{"compound": "NiRhO3", "space_group": "R3c", "method": "r2SCAN", "formation energy per atom [eV per atom]": -1.02}
{"compound": "LaHfSbO6", "space_group": "P-6c2", "method": "r2SCAN", "density [g/cm^3]": 6.81, "formation energy with respect to competing phases [meV/atom]": 44, "cohesive energy (E_coh) [eV per atom]": 6.26}
{"compound": "sodalite-type zinc oxide", "method": "r2SCANh", "magnetic moment per atom [μB/atom]": 0.00, "experiment": "ZnO (P63mc): saturation moment per atom = 0.0045 μB (298 K, defect-induced magnetism, 480 nm thick film, maximum versus thickness; bulk is diamagnetic, SQUID magnetometry)"}
{"compound": "TaSiICl7", "space_group": "Pm", "method": "HSE06", "computed Eg [eV]": 2.28}
{"compound": "Cs8Co5O14", "space_group": "P321", "method": "r2SCAN+U", "formation energy per atom [eV per atom]": -1.22}
{"compound": "ZrCo2Si5", "space_group": "Cmmm", "method": "PBE", "formation energy per atom [eV per atom]": -0.54}
{"compound": "Na2GeRuO6", "space_group": "C2/c", "method": "r2SCAN", "maximum on-site magnetic moment [Bohr magnetons]": 1.01, "saturation magnetic polarisation Js [T]": 0.00, "energetic preference for ferromagnetism over the lowest-lying alternative ordering [meV per magnetic atom]": -2}
{"compound": "Li3B2O4F", "space_group": "P2_1", "method": "HSE06", "computed direct band gap [eV]": 7.48}